First-principles data

Crystal, Symmetry, Case, Theory, Largest screened d-shell local moment in the paramagnetic phase [μ_B], Highest instantaneous on-site magnetic moment of the d electrons [μ_B]
Cs2MnBr6 (cesium manganese bromide), Fm-3m, "(111) surface, 12.2 Å thick", PBEsol+DMFT, 3.444, 3.643
Cd4MnS5, I-4, "I substituting for S (next to 3 Cd and 1 Mn), 1 in 15", PBEsol+DMFT, 4.816, 4.836